{"formula": "Y4SrTe6", "sg": "Cmcm, #63", "xc": "r²SCAN+rVV10", "states at the Fermi level [per eV per atom]": 0.33}
{"formula": "Ga4Pt4La3", "sg": "Immm, #71", "xc": "DFT (r2SCAN)", "states at the Fermi level [per eV per atom]": 0.47}
{"formula": "MnAgTe3", "sg": "C2/c, #15", "xc": "r²SCAN+rVV10", "magnetisation [T]": 0.33, "spin polarisation at Fermi level [%]": 64}
{"formula": "Fe3SbP4O16", "sg": "Pm, #6", "xc": "r²SCAN+U", "field gradient Vzz (Sb) [×10²¹ V/m²]": 4.91, "field gradient's asymmetry (Sb)": 0.19, "quadrupole coupling size (Sb) [MHz]": 64.4, "highest NQR line (Sb) [MHz]": 19.2}
{"formula": "Ti6Ni7Ga16", "sg": "Fm-3m", "xc": "DFT (r2SCAN)", "interband ε2 (3 eV)": 10, "interband ε2 (5 eV)": 15}
{"formula": "MgHf4SnC2", "sg": "P-6m2", "xc": "DFT (r2SCAN)", "nearest neighbours (Hf–C) [Å]": 2.27, "nearest neighbours (Hf–Sn) [Å]": 3.07, "nearest neighbours (Mg–Hf) [Å]": 3.27}
{"formula": "IrLu6O12", "sg": "R-3, #148", "xc": "DFT (r2SCAN)", "gap slope with pressure [meV/GPa]": -11.6, "calculated gap slope with log volume [eV]": 1.91, "calculated least direct gap slope with log volume [eV]": 1.88, "log moment slope with log volume": 0.16, "hydrostatic bulk modulus [GPa]": 165}
{"formula": "In2CuSe4", "sg": "C2/m, #12", "xc": "r²SCAN+rVV10", "band centre from the Fermi level (filled shells, Se 4p) [eV]": -3.08}
{"formula": "GaVTiN", "sg": "P-3m1, #164", "xc": "DFT (r2SCAN)", "states at the Fermi level per eV per atom of its element (Ti 3d)": 0.59, "states at the Fermi level per eV per atom of its element (V 3d)": 0.99, "states at the Fermi level per eV per atom of its element (Ga 4s)": 0.009, "states at the Fermi level per eV per atom of its element (Ga 4p)": 0.12, "states at the Fermi level per eV per atom of its element (N 2p)": 0.053}
{"formula": "MgTl2GeSe4", "sg": "I-42m, #121", "xc": "r²SCAN+rVV10 shifted to the HSE06 gap", "refractive index at 589 nm (across c)": 3.37, "refractive index at 589 nm (along c)": 3.25}
{"formula": "Ni4Fe4PdS8", "sg": "F-43m", "xc": "DFT (r2SCAN)", "states at the Fermi level per eV per atom of its element (Ni 3d)": 0.47, "states at the Fermi level per eV per atom of its element (Fe 3d)": 0.52, "states at the Fermi level per eV per atom of its element (Pd 4d)": 0.39, "states at the Fermi level per eV per atom of its element (S 3p)": 0.18}
{"formula": "zinc fluoroberyllate (ZnBeF4)", "sg": "I-4, #82", "xc": "r²SCAN + spin-orbit coupling", "valence spin splitting [meV]": 0.00, "conduction spin splitting [meV]": 0.00}